* Li$_9$Ag$_3$Sb$_4$ (P$\bar{4}$3m, cubic): r²SCAN formation energy per atom -0.6 eV atom⁻¹